First-principles data

| Compound | Symmetry | System | Theory | Remark | Result |
|---|---|---|---|---|---|
| Se monovacancy in a free-standing InSe monolayer | - | - | DFT-HSE06 | a charge is only barely stable; such values missed their lab check | trap level E_t − E_v (-/2-) 2.87 eV; trap depth E_c − E_t (-/2-) -0.61 eV; charge-state transition energy E(-1/-2) on the absolute vacuum scale -3.56 eV |
| fcc nickel | - | nitrogen in an interstitial position (N(i)), lowest-energy state along the hop path | DFT-PBEsol | the same calculation in RPBE missed its lab check | relaxation volume 7.5 Å^3 |
| amorphous In-Ga oxide (In:Ga = 2:1) | - | In atom (neighbours O at 2.10, 2.12, 2.13 and 2.23 Å; H at 1.79 Å; nearest metal In at 3.27 Å; 1.79 Å from the defect) at an O vacancy holding one H (charge -1; as H on metal; the missing O was bonded to 2 In and 1 Ga; nearest metals In at 1.8 Å, In at 2.2 Å, Ga at 2.9 Å, Ga at 3.2 Å and Ga at 3.2 Å) | HSE06 ΔSCF on r2SCAN geometries | not checked against measurements; a learned potential made the glass; it may ionize in a larger cell; metals trap two of the electrons, and in HSE06 such forms are almost never as stable as charge +1; without the cell's charged background, about 0.2 eV higher per unit of positive charge | In 3d XPS binding energy shift vs. the mean over In atoms in the defect-free film 0.19 eV |
| A15 V3As | Pm-3n | r2SCAN structure | DFT-PBEsol | - | areal ballistic conductance for transport normal to the (001) plane 0.310 ×10¹⁵ S/m²; areal ballistic conductance for transport normal to the (110) plane 0.317 ×10¹⁵ S/m²; areal ballistic conductance for transport normal to the (111) plane 0.328 ×10¹⁵ S/m² |
| amorphous SiO2 with 4.1 OH/nm² | - | HfI4 adsorbed on a full inhibitor layer of acetic acid (bound by AcOH + OH* → C2H3O2* + H2O; 3.4 per nm²), 1.45 nm² supercell, gas pressure 10 Pa | transition-state theory on HSE06-D3(BJ)//r2SCAN+rVV10 | not checked against measurements; one patch of a glass that a learned potential made; the slab has a lower form; with estimated vibrations | lg θ_eq for molecular adsorption at 250 °C, with no reactions considered 0.0 |
| pristine Cu(100) compared to a-SiO2 with a surface OH density of 4.1 per nm² | - | initial uptake of HfCl4 after the inhibitor (dimethylamino)trimethylsilane (100 Pa; a full layer wherever it stays), partial pressure of the precursor: 10 Pa | transition-state theory on rev-vdW-DF2//r2SCAN+rVV10 (no better than guessing on published processes) | this method missed its lab check on sticking probabilities; first steps on ideal surfaces, not a film's selectivity; one patch of a glass that a learned potential made; the limits are for a further step that takes 1 s or no time; the slab has a lower form; this approach missed its lab check on selectivity; uptake on Cu(100) is rough; uptake on SiO2 may be too high | lower limit of log_10[R_uptake(Cu(100))/R_uptake(SiO2)] at 150 °C 9.9; lower limit of log_10[R_uptake(Cu(100))/R_uptake(SiO2)] at 250 °C 5.9; upper estimate of log10 of the uptake rate on Cu(100) relative to SiO2 at 150 °C 16.5; upper estimate of log10 of the uptake rate on Cu(100) relative to SiO2 at 250 °C 14.3 |
| amorphous InGaZnO4 of low density (5.24 g/cm³) | - | metal atom (of those within 4 Å) whose 1s level changes most at an O vacancy (charge +2) | r2SCAN ΔSCF | not checked against measurements; a learned potential made the glass; some sites aren't minima in HSE06; some sites include a lasting rearrangement of the glass | 1-standard-deviation spread of the In 3d XPS chemical shift over the 5 sites at which that atom is indium 0.36 eV |
| cubic trinickel aluminide | Pm-3m | B bound to the Ni vacancy, B coordinated by 5 Ni, vacancy formation energy included, B from B2H6 releasing H2, removed Ni referenced to elemental Ni | PBEsol on rescaled r2SCAN geometries | not checked against measurements; run without spin, though r2SCAN would give the crystal moments | heat of solution without zero-point correction 0.40 eV; E_sol incl. r2SCAN ZPE 0.08 eV |
| periclase (magnesium oxide) | - | P(i) migration, path: the lowest for long-range travel, charge -1 | DFT-HSE06 | not checked against measurements | lowest eigenvalue of the saddle-point elastic dipole tensor relative to the orientation-averaged ground state (positive for lattice expansion) -3.5 eV; middle eigenvalue of ΔP = P_saddle − ⟨P_ground state⟩, with ⟨ ⟩ the average over orientations (positive for lattice expansion) -3.4 eV; largest principal value of the saddle-point elastic dipole tensor relative to the orientationally averaged ground-state dipole tensor (positive for lattice expansion) 15.5 eV |
| (2×1)-reconstructed Si(100) carrying one H on every dimer atom | - | etch step (*O)(*Si)(*SiH)SiH + F2(g) → (*O)(*Si)SiHF + *SiHF (F2 breaking the Si-Si dimer bond; O inserted in one of its back bonds), 1.18 nm² slab cell | RPBE//r2SCAN+rVV10 | not checked against measurements | product energy with respect to the separated reactants -7.38 eV; reaction energy from the separated reactants to the product, at the best site found -7.43 eV |
| (0001) face of beta-Si3N4 bearing 6.0 NH2 and 6.0 NH species per square nanometre | - | Ti atom (bonded to 4 O, and to N of the surface) of intact adsorbed Ti(OiPr)4, surface coverage 0.67 nm⁻² | r2SCAN ΔSCF on r2SCAN+rVV10 geometries | not checked against measurements; less sure, as electrons probably drifted into a level that the hole pulls down; less sure for a transition metal in a compound | core-level Ti 2p3/2 binding-energy shift (relative to Ti bonded to 4 O in gaseous Ti(OiPr)4) -1.09 eV; final-state (screening) part of the Ti 2p3/2 shift (relative to Ti bonded to 4 O in gaseous Ti(OiPr)4) -0.95 eV |
| SiH/PtSi(011), Si-terminated (axes b < a < c) | - | slab cell with a surface area of 1.58 nm² | optB88-vdW//rev-vdW-DF2 | not checked against measurements | adlayer formation energy per adsorbate at 12.0/nm², with gaseous SiH4 and H2 as reference states -0.23 eV |
| polar orthorhombic Hf0.5Zr0.5O2 (space group 29) with cation-site Mg at 3.12% and compensating O vacancies on 1.56% of the O sublattice | - | (111) layer under equibiaxial strain of -2%, one Zr16Hf15MgO63 special quasi-random cell, domain-wall-free switching through Pbcm with oxygen displaced across the cation layers | r2SCAN+rVV10 | this method missed its lab check; real films switch at far lower fields | forward-switching intrinsic E_c, from the steepest gradient of the energy–polarization path 14.7 MV/cm; E_c (intrinsic, max. path slope, backward) 15.0 MV/cm |
| pristine α-Al2O3(0001) | - | C atom (in C4H10AlO; bonded to 3 H and C; one of 2 alike) of reacted AlMe2(OiPr) (split into C4H10AlO (on Al and O) and CH3 (on Al)), surface coverage 0.73 nm⁻² | PBEsol ΔSCF on r2SCAN+rVV10 geometries | its lab check passed, but had no case like this; other products may be lower | binding energy E_b of the carbon 1s level with respect to the vacuum level of the surface without adsorbates (calibrated to one measured line) 290.08 eV |
| CH2CNC(a) → CH2C(a) + CN(a) on the rhodium (111) surface | - | - | rev-vdW-DF2 | - | N-C bond length in the transition state (breaking bond) 1.85 angstrom; rigid-slab imaginary frequency at the first-order saddle point, given as a positive number 472 cm^-1; net charge on the adsorbate at the saddle point (Bader partitioning) -0.65 e; ZPE difference between transition state and initial state -0.06 eV |
| bare GaN(10-10) facet | - | reaction Hf(NMe2)4 → Hf(NMe2)3* + NMe2* (dissociative adsorption), in-plane supercell area 0.99 nm² | ωB97M-V//r2SCAN+rVV10 | not checked against measurements | adsorption energy of the reactant before it reacts (negative values mean binding) -5.08 eV; reaction energy at the most stable site found, from separated reactants to product -5.15 eV |